When a tetragonal-phase (P4mm) BaTiO$_{3}$ (001) capacitor with a SrO-ended SrRuO$_{3}$(001) lower electrode and an Ag(001) upper electrode, shorted (film of 17 cation planes, TiO$_{2}$-terminated on both sides, cubic SrRuO$_{3}$ perovskite and fcc silver adopting the film's in-plane lattice, abrupt single-domain model, polarized away from the top interface by spontaneous reversal from the opposite polarity) is calculated with spin-polarized r²SCAN+rVV10 on geometries relaxed without spin (remark: the same calculation in HSE06 missed its lab check; sensitive to spin; carriers spilled into the film in r2SCAN+rVV10, so barriers and fields reflect a pinned band edge, not the interface), the n-type SBH (polarization away from the interface) is -0.01 eV, the electron Schottky barrier height with polarization pointing toward the interface is 0.03 eV, the hole Schottky barrier height with polarization pointing away from the interface is 2.24 eV and the hole SBH at the interface on the head side of the polarization vector is 2.20 eV.
We ran r2SCAN meta-GGA on a free-standing 0.62 nm thick (110) film of CoSi in P213 (12 atomic layers, both faces Si-terminated and cut 0.58 Å above the next Co/Si layer, with 3.7 H atoms/nm² adsorbed in an ordered layer on the top face, 300 K, current along [001]) (remark: not checked against measurements; magnetic here, unlike the bulk, perhaps spuriously; functionals differ widely on its moments) and found that its width-normalized ballistic conductance is 1.38 G₀/nm, its specific ballistic conductance G$_{b}$/A is 0.173 ×10¹⁵ S/m², its ballistic conductance per unit area relative to bulk is 2.63, its electrical conductivity normalized to the bulk value for the same constant relaxation time is 4.75, its majority-spin fraction of the ballistic conductance is 100 % and its ballistic conductance relative to the clean film along the same crystal direction is 0.784.
When adsorbed atomic C on the (100) surface of TiN in Fm-3m (unreconstructed, with the step along [010], on the vicinal (501) surface with terraces 10.5 Å wide, one C per 8.4 Å of step) is calculated with r²SCAN+rVV10 on rescaled PBEsol geometries (remark: this method missed its lab check; a single point with large forces left, so relaxing it would change the energy; the surface rearranges with the guest at the step, so a lower structure may exist), the energetic preference for the best step site over the best terrace site (positive for accumulation at steps) is 1.10 eV, the change in step line energy upon C segregation from the terrace to the step edge is -130 meV/Å, the base-10 logarithm of the occupation of the most favourable step site relative to the most favourable terrace site (dilute Boltzmann approximation, 25 °C) is 18.7, the base-10 logarithm of the occupation of the most favourable step site relative to the most favourable terrace site (dilute Boltzmann approximation, 200 °C) is 11.8 and the base-10 logarithm of the occupation of the most favourable step site relative to the most favourable terrace site (dilute Boltzmann approximation, 400 °C) is 8.3.
We ran rev-vdW-DF2 on the band of the symmetric C-H stretch of CH3 bonded to N (one mode per cell) at the reacting site after the step SiMe3(NMe2) → SiMe3* + NMe2* on bare Al(111) surface (cell area 1.1 nm²) (remark: such values missed their lab check in r2SCAN+rVV10; the product may have lower forms) and found that its wave number (harmonic) is 2829 cm⁻¹.
When the reaction O-Sn(tBu)(NMe2)2* + H2O → O-Sn(tBu)(NMe2)(OH)* + HNMe2 (co-reactant's ligand exchange; following O-H* + Sn(tBu)(NMe2)3 → O-Sn(tBu)(NMe2)2* + HNMe2; the grafted Sn is bonded to one O of the surface) on α-cristobalite SiO$_{2}$(101) surface with 4.9 single silanol groups/nm² (1.63 nm² supercell) is calculated with transition-state theory on HSE06-D3(BJ)//r²SCAN+rVV10 (remark: r2SCAN+rVV10 missed its lab check on barriers; the products lie above the transition state), the lg(r/s⁻¹) per vacant site for reaction from the gas phase at 200 °C and 1 Torr is 4.8, the lg(r/s⁻¹) per vacant site for reaction from the gas phase at 300 °C and 1 Torr is 4.3, the lg(r/s⁻¹) per vacant site for reaction from the gas phase at 400 °C and 1 Torr is 3.9, the log10 of the first-order rate constant in s⁻¹ for barrier crossing from the adsorbed state at 100 °C is 7.2, the log10 of the first-order rate constant in s⁻¹ for barrier crossing from the adsorbed state at 200 °C is 8.2 and the log10 of the first-order rate constant in s⁻¹ for barrier crossing from the adsorbed state at 300 °C is 8.8.
When a Ga atom (bonded to 4 O; 3.92 Å from the defect) at an O vacancy (charge 0; the missing O was bonded to 4 In; nearest metals In at 1.8 Å, In at 2.1 Å, In at 2.4 Å, In at 2.6 Å and In at 3.8 Å) in amorphous In-Ga-Zn oxide (In:Ga:Zn = 3:1:1) is calculated with r2SCAN meta-GGA (remark: not checked against measurements; a learned potential made the glass; with the core hole its sign may differ), the initial-state Ga 1s core-level binding energy shift relative to the Ga average in the defect-free film is 0.46 eV and the initial-state ΔBE(Ga 1s) vs. the same atom without the defect is 0.09 eV.
We ran r2SCAN meta-GGA on a La-on-Zr substitution paired with a Sc-on-Hf substitution in HfZrO$_{4}$ in #7 (ordered alloy, lowest-energy configuration for each charge state) (remark: the pair may not be bound; not checked against measurements) and found that its relaxation volume of the defect with charge -2, electron chemical potential at the VBM is 14.7 Å^3, its charge-state -2 relaxation volume, Fermi level pinned to the conduction band edge is 10.5 Å^3, its slope of defect formation energy vs. (001) biaxial tensile strain, charge state -2, Fermi level at VBM is -242 meV/% and its strain sensitivity of the charged-state formation energy at the VBM, q = -2, uniaxial tensile stress along [100], signed per unit tensile strain is -22 meV/%.
When an O atom (bonded to 1 Ga and 3 Zn; 3.72 Å from the defect) at interstitial H (charge -1; as a hydroxyl; nearest metals Zn at 2.5 Å, Zn at 2.5 Å, Zn at 3.3 Å, Zn at 3.4 Å and Zn at 3.6 Å) in non-crystalline Ga-Zn oxide of metal composition Ga:Zn = 1:5 is calculated with LAK on r²SCAN geometries (remark: such values missed their lab check; a learned potential made the glass; it may ionize in a larger cell; metals trap two of the electrons, and in HSE06 such forms are almost never as stable as charge +1), the ¹⁷O quadrupolar coupling constant C_Q is 2.12 MHz.
We ran HSE06 on r²SCAN geometries on an In atom (bonded to 6 O at 2.14 to 2.26 Å) in non-crystalline In-Zn oxide of metal composition In:Zn = 2:1 (no defects, quench #3) (remark: such values missed their lab check, which had only other elements; a learned potential made the glass) and found that its ¹¹⁵In nuclear quadrupole coupling constant (C_Q) is 159 MHz.
We ran HSE06 hybrid DFT on H interstitial near the m-ZrO$_{2}$(001)/a-SiO$_{2}$ interface (d = 0.4 Å from interface 1 into a-SiO$_{2}$, bonding: 1 O (q = +1), 2 Zr (q = -1)) (remark: one site in one model; its depth differs with its charge; this method missed its lab check; includes rebonding) and found that its ΔQ (+1/-1) is 6.3 amu^½ Å.
When C on N's site next to C on N's site in wurtzite AlN in P63mc (charge -1, spin 1/2, about Cs symmetry, nucleus: Al with 3 N at 1.89 to 1.92 Å and 1 C at 1.92 Å, 1.92 Å from the atom with the most spin, mean of 2 alike) is calculated with PBEsol on HSE06 geometries (remark: the isotropic part lacks core polarization), the a$_{iso}$(²⁷Al) is 10.1 MHz and the ²⁷Al anisotropic hyperfine constant b (A∥ = a + 2b) is 4.35 MHz.
We ran transition-state theory on r²SCAN+rVV10 with PBEsol's prefactor on a single Ir adatom at a close-packed step of Nb(110) (remark: this method missed its lab check on barriers; the adatom is metastable, as it's lower once it enters or rearranges the surface; the program warned about an electronic state; the slab's magnetism may be an artefact) and found that its hopping rate per path for step descent at 25 °C is 2.6e-15 s⁻¹, its hopping rate per path for step descent at 100 °C is 5.9e-10 s⁻¹, its hopping rate per path for step descent at 250 °C is 0.00074 s⁻¹ and its hopping rate per path for step descent at 400 °C is 1.8 s⁻¹.
We ran HSE06 hybrid DFT on a Ga-on-Al substitution paired with a La-on-Al substitution in sapphire (Al$_{2}$O$_{3}$) (charge +1, spin 1/2, about C1 symmetry, nucleus: O with 3 Al at 1.87 to 2.00 Å and 1 O at 2.13 Å, with the most spin) and found that its a$_{iso}$(¹⁷O) is -54.8 MHz, its ¹⁷O anisotropic hfi parameter (A∥ − a)/2 is -95.0 MHz, its ¹⁷O NQCC is -9.34 MHz, its η$_{EFG}$ is 0.31, its integrated spin magnetization in the atom's Voronoi volume is 0.580 electrons and its local s-channel spin population (PAW-sphere projection) is 0.011 electrons.
When a regular C-C bond with an added S atom near the SiO$_{2}$/polar-face 4H-SiC interface (model 4) (interface 1 (SiO$_{2}$ on the silicon face, (0001), of 4H-SiC), 1.1 Å into the 4H-SiC) is calculated with r2SCAN meta-GGA (remark: one site in one model; the defect moves or rebonds away from this site; not checked against measurements), the binding energy with respect to atomic S (positive = exothermic binding), q = +2 → +2 is 1.76 eV, the binding energy with respect to atomic S (positive = exothermic binding), q = +1 → +1 is 2.67 eV, the binding energy with respect to atomic S (positive = exothermic binding), q = 0 → 0 is 1.66 eV, the E$_{b}$(S) (free-atom reference, E$_{F}$ = E$_{V}$ of 4H-SiC, positive if bound) is 1.66 eV, the E$_{b}$ vs. free S atom (E$_{F}$ = E$_{v}$ + E$_{g}$/2 in 4H-SiC, > 0 if bound) is 1.66 eV and the S binding energy relative to the gas-phase atom (positive when bound, electron chemical potential at the 4H-SiC CBM) is 1.66 eV.
We ran DFT-LDA on Ce-substituted perovskite CaTiO$_{3}$ (1 Ce on Ti sites per 8 formula units) (zero stress, P1, pseudocubic a ≤ b ≤ c) (remark: not checked against measurements; includes local shifts around the defects) and found that its polar displacement parallel to a averaged over titanium sites is 0.014 angstrom, its average b-axis polar displacement of titanium atoms is 0.066 angstrom and its average polar shift of Ti in the c direction is 0.007 angstrom.
When a surface O atom (bonded to H and 2 Hf, and to Hf of the adsorbate; 0.2 Å above the adsorbate-free surface's top heavy atom) beside the adsorbed product of the step O-Hf(NMe2)3* + H2O → O-Hf(NMe2)2(OH)* + HNMe2 (earlier: Hf(NMe2)4 binds at O-H and loses NMe2 as HNMe2) on OH-terminated m-HfO$_{2}$(001) (7.6 bridging OH nm⁻²) (adsorbed at an areal density of 0.95/nm²) is calculated with r²SCAN ΔSCF on r²SCAN+rVV10 geometries (remark: its lab check passed, but had no case like this; the product may have lower forms), the O 1s binding energy (referenced to the vacuum level of the adsorbate-free surface, calibrated to one measured line) is 537.12 eV, the O 1s CLS relative to the substrate component is 1.82 eV, the initial-state part of BE(O 1s) − BE(substrate O 1s) is 0.91 eV and the core-hole screening contribution to the O 1s BE shift relative to the substrate signal is 0.91 eV.
When cleavage fracture on (311) planes in cubic Ru in #225 (split where the atomic layer spacing is 1.14 Å) is calculated with r²SCAN+rVV10 on r²SCAN geometries (remark: not checked against measurements; r2SCAN probably overstates the clean faces' magnetism), the ideal work of separation to form two surfaces relaxed with (1×1) periodicity is 7.21 J/m^2, the unrelaxed work of separation (both surfaces combined) is 7.58 J/m^2 and the σ$_{max}$ of the rigid traction–separation curve (estimated at the r²SCAN peak position) is 42.2 GPa.
When interstitial O in amorphous In-Ga-Zn oxide (In:Ga:Zn = 1:1:2) (at a site where it rests at charge 0 as a peroxide ion, with O bonded to Ga at 1.93 Å, Zn at 2.04 Å, and O bonded to Ga at 1.89 Å, Zn at 1.97 Å) is calculated with HSE06 hybrid DFT (remark: a learned potential made the glass; not checked against measurements, and a related check on crystals missed; a single hole may be bound too weakly; one site in one model; includes a lasting rearrangement of the glass), the (0/1-) CTL below the CBM is 1.16 eV and the (0/1-) CTL above the VBM is 1.27 eV.
We ran r²SCAN+rVV10 with HSE06 band edges on a Zn-on-Bi substitution in monoclinic BiSbTe$_{3}$ in #10 (alloy with an ordered atomic arrangement) (remark: this method missed its lab check) and found that its upper limit of the stable charge-state range is 0.00 e and its lowest stable charge state is -1 e.
When B on Ga's site next to Cd on Ga's site in wurtzite GaN in P63mc (charge -1, C1 symmetry, local vibrational mode: the 3rd highest of 7) is calculated with RPBE at r²SCAN's lattice (remark: may lie within the host's longitudinal optical band), the wave number within the harmonic approximation is 750 cm⁻¹.
When a Ga atom (bonded to 4 O; 3.74 Å from the defect) at an O vacancy (charge +2; the missing O was bonded to 2 In and 1 Zn; nearest metals Zn at 2.3 Å, In at 2.3 Å, In at 2.8 Å, In at 3.1 Å and In at 3.2 Å) in In-Ga-Zn oxide (amorphous, 2:1:3 metal atomic ratio) is calculated with r2SCAN meta-GGA (remark: such values missed their lab check; a learned potential made the glass), the C_Q(⁷¹Ga) is -13.6 MHz and the quadrupolar asymmetry is 0.80.
When a Re-on-Ga substitution in monoclinic InGaZnO$_{4}$ in #10 (Ga and Zn ordered in rows, charge +2, spin 1, about Cs symmetry, nucleus: In with 6 O at 2.13 to 2.25 Å, 3.69 Å from the atom with the most spin, mean of 2 alike) is calculated with DD-PBE0 on HSE06 geometries (remark: the sign means little, as η is near 1), the C$_{Q}$(¹¹⁵In) is 157 MHz.
When the reaction SiH2I2* → SiHI2* + H* on Si-terminated C54-TiSi2(111) precovered with 8.8 Br per nm² (1.36 nm² cell) is calculated with rev-vdW-DF2 (remark: this method missed its lab check on clean surfaces' barriers; the surface itself rearranges; the layer rearranges into a lower form than its reference; the layer has a lower arrangement that the search missed; the barrier may be too high, as the path starts above the reactants' lowest state; counts from the reactant's rearranged layer; the top may be too high, as its layer is in a higher form than the reactant's; the search may have missed a lower arrangement of the layer; may include a further rebuilding of the surface; the layer is metastable), the reaction barrier measured from the adsorbed reactant is 2.05 eV.
We ran HSE06 ΔSCF on r²SCAN+rVV10 geometries on a Cl atom (in ClHOSn; bonded to Sn) of the adsorbed product of the step O-SnCl3* + H2O → O-SnCl2(OH)* + HCl (earlier: SnCl4 binds at O-H and loses Cl as HCl) on hydroxylated wurtzite ZnO(0001) (5.6 bridging OH/nm²) (adsorbed at an areal density of 0.92/nm²) (remark: not checked against measurements; the slab has an unscreened polarization field; the product may have lower forms; less sure, as electrons probably drifted into a level that the hole pulls down) and found that its Cl 2p3/2 core-level shift (CLS) from the line of Cl bound to Sn in gas-phase SnCl$_{4}$ is -3.97 eV.
When one impact of a neutral 25 eV Xe atom on bare Mo(110) (incident along the normal, on a line that passes 0.87 Å from Mo at the top and 0.84 Å from Mo 2.1 Å below the top, slab at 0 K) is calculated with r²SCAN molecular dynamics (remark: one trajectory, not a mean), the Xe projectile depth at deepest penetration (from the topmost host atom, positive downward) is -0.96 angstrom, the minimum over time of the distance from the projectile to the nearest Mo atom is 1.92 angstrom and the maximum recoil energy of any Mo target atom is 11.58 eV.
We ran r²SCAN ΔSCF on r²SCAN+rVV10 geometries on a C atom (in C4H12NSi; bonded to 3 H and C; one of 2 alike) of the adsorbed product of the step O-H* + SiH2(NEt2)2 → O-SiH2(NEt2)* + HNEt2 on hydroxylated bixbyite In2O3(111), with 3.4 bridging OH per nm² (coverage 0.56 per nm²) (remark: its lab check passed, but had no case like this; the product may have lower forms) and found that its C 1s binding energy (referenced to the vacuum level of the adsorbate-free surface, calibrated to one measured line) is 289.07 eV.
When a C-on-As substitution paired with a missing As atom in GaAs (spin-1/2 center with charge +1, near-Cs symmetry) is calculated with PBEsol on HSE06 geometries (remark: this charge is never the stable one), the net spin magnetization summed over all As sites is 0.25 electrons, the net spin magnetization summed over all C sites is 0.00 electrons and the net spin magnetization summed over all Ga sites is 0.74 electrons.
We ran r2SCAN meta-GGA on S$_\text{i}$ migration in wurtzite BeO (path: the lowest for long-range travel along one line, charge +2) (remark: a rival form or path lies close; not checked against measurements) and found that its E$_{m}$(ΔV/V$_{0}$ = -1.5%, hydrostatic strain) is 0.752 eV, its E$_{m}$(ΔV/V$_{0}$ = +1.5%, hydrostatic strain) is 0.681 eV, its migration energy at -2% biaxial strain in the (001) plane is 0.955 eV, its migration energy at +2% biaxial strain in the (001) plane is 0.553 eV, its minimum hopping barrier among orientations at ε = -1% under uniaxial stress σ ∥ [100] is 0.759 eV and its minimum hopping barrier among orientations at ε = +1% under uniaxial stress σ ∥ [100] is 0.687 eV.
We ran DD-RSH-CAM on a Mn-on-Mo substitution in 2H-MoSe$_{2}$ (remark: less sure for a partly filled d or f shell; this method missed its lab check) and found that its (1-/3-) CTL above the VBM is 1.05 eV and its (1-/3-) CTL below the CBM is 0.33 eV.
When Pca2₁ HfO$_{2}$ with Si on 3.12% and Ce on 3.12% of the cation sites (fully relaxed, one Hf$_{30}$SiCeO$_{64}$ SQS, lowest unconstrained polarization switching pathway found for 32 f.u.) is calculated with r²SCAN+rVV10 (remark: not checked against measurements; the saddle is unconfirmed), the ferroelectric switching barrier is 25.8 meV per formula unit.
We ran r²SCAN+rVV10 on the band of the skeletal bend at CH2 bonded to C and N (one mode per cell) at the reacting site after the step Hf(NEtMe)4 → Hf(NEtMe)3* + NEtMe* on Si(100)-p(2×2) (clean, buckled dimers) (cell area 1.2 nm²) (remark: not checked against measurements; the product may have lower forms) and found that its IR intensity per cell from the dynamic dipole normal to the surface is 0.3 km/mol.
We ran r²SCAN+rVV10 on rev-vdW-DF2 geometries on an ordered monolayer of the carboxylic acid C3H6O2 (R-COOH → RCOO* + ½ H2, R = ethyl) on pristine W(110) (remark: this kind of calculation missed its lab check; at one density or more, a carboxylate has bent over, and binds through its carbon too) and found that its grafting density σ with minimum energy per molecule (σ = 3.54, 4.04 or 4.72) is 3.54 molecules/nm².